We ran TASK on r2SCAN geometries on MgZnO2 (Pmc21) with Al on 3.12% of the Zn sites (6.6×10²⁰ cm⁻³) (ordered alloy, periodic array of neutral dopants, at the undoped r2SCAN lattice, no spin-orbit coupling) (remark: the same calculation in HSE06 missed its lab check) and found that its calculated change in the band gap (undoped host with as many electrons in jellium) is -0.048 eV, its rise of the absorption edge (undoped host with as many electrons in jellium) is 0.652 eV, its optical effective mass (undoped host with as many electrons in jellium) is 0.456 m_e and its unscreened plasma energy (undoped host with as many electrons in jellium) is 1.41 eV.
When BP (F-43m) with a substitutional carbon concentration of 1.3×10²¹ cm⁻³ (3.12% of the boron sublattice) (periodic array of neutral dopants, at the undoped r2SCAN lattice, no spin-orbit coupling) is calculated with LAK on r2SCAN geometries (remark: the same calculation in HSE06 missed its lab check), the calculated change in the band gap (undoped host with as many electrons in jellium) is -0.011 eV, the optical effective mass (undoped host with as many electrons in jellium) is 0.416 m_e and the unscreened plasma energy (undoped host with as many electrons in jellium) is 2.11 eV.